{"compound": "dissociative electron capture by gaseous Mo(C6H6)(CO) to form the Mo(CO)⁻ anion and neutral C6H6", "method": "r2SCAN-D4//ωB97X-D3(BJ)", "remark": "not checked against measurements; the double hybrid and the other functionals disagree; a ground state's spin is unsure", "thermochemical threshold energy at 0 K [eV]": 1.72}
{"compound": "F atom elimination from TiF(OH)3 upon gas-phase electron capture to leave the Ti(OH)3⁻ anion", "method": "PBE0-D3(BJ)//ωB97X-D3(BJ)", "remark": "not checked against measurements", "thermochemical threshold energy at 0 K [eV]": 5.62}
{"compound": "the gas-phase dissociative electron attachment e⁻ + CrI2 → CrI + I⁻", "method": "CCSD(T)//ωB97X-D3(BJ)", "remark": "not checked against measurements", "thermochemical threshold energy at 0 K [eV]": -0.44}
{"compound": "reaction InCl3(thf)(g) + e⁻ → InCl2(thf)(g) + Cl⁻(g)", "system": "thf: tetrahydrofuran", "method": "PBE0-D3(BJ)//ωB97X-D3(BJ)", "remark": "not checked against measurements", "thermochemical threshold energy at 0 K [eV]": 0.39}
{"compound": "gas-phase dissociative ionization e⁻ + SnH3(iPr) → SnH3⁺ + iPr + 2 e⁻", "method": "PBE0-D3(BJ)//ωB97X-D3(BJ)", "remark": "not checked against measurements", "thermochemical threshold energy at 0 K [eV]": 10.07}
{"compound": "gas-phase dissociative electron attachment e⁻ + Mo(NtBu)2Cl2 → Mo(NtBu)Cl2⁻ + NtBu", "method": "B2GP-PLYP-D3(BJ)//ωB97X-D3(BJ)", "remark": "not checked against measurements; a ground state's spin is unsure", "thermochemical threshold energy at 0 K [eV]": 3.59}
{"compound": "the gas-phase dissociative electron attachment e⁻ + GeCl2(OH2) → GeCl2⁻ + H2O", "method": "B2GP-PLYP-D3(BJ)//ωB97X-D3(BJ)", "remark": "not checked against measurements", "thermochemical threshold energy at 0 K [eV]": -0.91}
{"compound": "gas-phase dissociative electron attachment e⁻ + SiBr(OMe) → Si(OMe) + Br⁻", "method": "r2SCAN-D4//ωB97X-D3(BJ)", "remark": "not checked against measurements", "thermochemical threshold energy at 0 K [eV]": 0.65}
{"compound": "the gas-phase dissociative electron attachment e⁻ + Zn(SiCl3)Cl → Zn(SiCl3)⁻ + Cl", "method": "ωB97M-V//ωB97X-D3(BJ)", "remark": "not checked against measurements", "thermochemical threshold energy at 0 K [eV]": 2.04}
{"compound": "gas-phase dissociative electron attachment e⁻ + ZnH(OMe) → Zn(OMe)⁻ + H", "method": "B2GP-PLYP-D3(BJ)//ωB97X-D3(BJ)", "remark": "not checked against measurements", "thermochemical threshold energy at 0 K [eV]": 1.73}
{"compound": "gas-phase dissociative ionization e⁻ + Nb(NEt2)3 → Nb(NEt2)2⁺ (rearranged) + NEt2 + 2 e⁻", "method": "B2GP-PLYP-D3(BJ)//ωB97X-D3(BJ)", "remark": "not checked against measurements", "thermochemical threshold energy at 0 K [eV]": 8.72}
{"compound": "gas-phase dissociative electron attachment e⁻ + InH(NMe2)2 → InH(NMe2)⁻ + NMe2", "method": "r2SCAN-D4//ωB97X-D3(BJ)", "remark": "not checked against measurements", "thermochemical threshold energy at 0 K [eV]": 0.58}